With PBE, we obtain for tetragonal molybdenum zirconium vanadium nitride (MoZr$_{2}$VN$_{4}$) (#99) a density ρ of 7.277 g cm⁻³, an average distance from each atom to its closest neighbor of 2.125 Å, a unit-cell edge length a of 3.150 Å, a cell length c of 8.863 Å and a mean distance d$_{avg}$ of the 6 nearest atoms from the Mo site of 2.216 Å.